{"compound": "the reaction Al(CH3)2* + RuCl4* → Al(CH3)2Cl* + RuCl3* on Ru(0001)", "method": "optB88-vdW//rev-vdW-DF2", "remark": "this method puts whole depositions too far uphill", "ΔE_r (each adsorbed species calculated separately) [eV]": 0.39}
{"compound": "MoO2Cl2* + Si* -> MoO2Cl* + SiCl* on Mo (321)", "method": "r²SCAN+rVV10//rev-vdW-DF2", "remark": "this method puts whole depositions too far uphill", "ΔE_r (each adsorbed species calculated separately) [eV]": 0.86}